First-principles data

goethite (FeO(OH)), gap: HSE06, wavelength: 589, thickness: 500
functional: r²SCAN with independent particles and HSE06's gap, at 589 nm
real part of the refractive index at 589 nm (provided the direct gap exceeds the photon energy): 2.26
double refraction at 589 nm (if that is longer than the direct-gap wavelength): 0.030